First-principles data

Rh2CuV (space group Fm-3m, no. 225) by r2SCAN-L (remark: doubtful: the average over energy may be far from the value at the Fermi level itself, and can even change the other way) → D(E) averaged from about 0.2 eV below to about 0.2 eV above E_F 0.433 states/eV per atom
YHfZr (space group P3m1, no. 156) by HSE → D(E) averaged from about 0.2 eV below to about 0.2 eV above E_F 1.229 states/eV per atom, average band velocity magnitude at E_F 2.897 10⁵ m/s
4H-Ag (space group P63/mmc), +1% biaxial strain in the (0001) plane by optB88-vdW → D(E) averaged from about 0.2 eV below to about 0.2 eV above E_F 0.275 states/eV per atom, average band velocity magnitude at E_F 13.87 10⁵ m/s, mean in-plane stress σ_∥ (positive = tensile) 1.996 GPa
MgAu3 (space group I4/mmm, no. 139) by r2SCAN+SOC → D(E) averaged from about 0.2 eV below to about 0.2 eV above E_F 0.293 states/eV per atom, average band velocity magnitude at E_F 11.30 10⁵ m/s
MgYCu2Ga2 (space group P-3m1) by GGA-PBEsol → D(E) averaged from about 0.2 eV below to about 0.2 eV above E_F 0.497 states/eV per atom, shear modulus (VRH average) 50.65 GPa, isotropic Young's modulus in the Voigt–Reuss–Hill (VRH) scheme 127.8 GPa, elastic constant C11 180.8 GPa, elastic constant C12 69.05 GPa, elastic constant C13 51.70 GPa
SrPtAs (space group P63/mmc, no. 194) by LDA → D(E) averaged from about 0.2 eV below to about 0.2 eV above E_F 0.679 states/eV per atom
TiNiGa (space group P-62m) by r2SCAN+SOC → D(E) averaged from about 0.2 eV below to about 0.2 eV above E_F 0.570 states/eV per atom
CaMgIn (space group P4/nmm, no. 129), at 2 GPa by HSE → D(E) averaged from about 0.2 eV below to about 0.2 eV above E_F 0.411 states/eV per atom
CaAgGa3 (space group I-4m2, no. 119) by GGA-PBEsol → D(E) averaged from about 0.2 eV below to about 0.2 eV above E_F 0.344 states/eV per atom, shear modulus (VRH average) 27.51 GPa, isotropic Young's modulus in the Voigt–Reuss–Hill (VRH) scheme 72.53 GPa, elastic constant C11 99.05 GPa, elastic constant C12 32.42 GPa, elastic constant C13 58.36 GPa
SnTaGe2 (space group Pmc21, no. 26) by GGA-PBEsol → D(E) averaged from about 0.2 eV below to about 0.2 eV above E_F 0.532 states/eV per atom
MgCuZn2 (space group P63/mmc) by HLE17 → D(E) averaged from about 0.2 eV below to about 0.2 eV above E_F 0.222 states/eV per atom
CoAlGe (space group P4/nmm, no. 129), +2% biaxial strain in the (110) plane by GGA-PBEsol → D(E) averaged from about 0.2 eV below to about 0.2 eV above E_F 0.458 states/eV per atom, spin polarization near E_F 21.62 %, maximum site-projected spin moment 0.386 Bohr magnetons, E(ε) − E(0) 9.178 meV/atom, mean in-plane stress σ_∥ (positive = tensile) 5.352 GPa
Ni2CuSn (space group I4/mmm, no. 139), +2% biaxial strain in the (001) plane by GGA-PBEsol → D(E) averaged from about 0.2 eV below to about 0.2 eV above E_F 0.601 states/eV per atom, average band velocity magnitude at E_F 5.078 10⁵ m/s, E(ε) − E(0) 1.588 meV/atom, mean in-plane stress σ_∥ (positive = tensile) 0.551 GPa
inverse Heusler Fe2CoGa by r²SCAN → D(E) averaged from about 0.2 eV below to about 0.2 eV above E_F 0.744 states/eV per atom, average band velocity magnitude at E_F 3.633 10⁵ m/s, spin polarization near E_F -53.68 %, maximum site-projected spin moment 2.785 Bohr magnetons
AgGa (space group P-6m2, no. 187) by HSE → D(E) averaged from about 0.2 eV below to about 0.2 eV above E_F 0.207 states/eV per atom, average band velocity magnitude at E_F 13.61 10⁵ m/s
HfNbPtSe6 (space group P3m1, no. 156) by r²SCAN → D(E) averaged from about 0.2 eV below to about 0.2 eV above E_F 0.288 states/eV per atom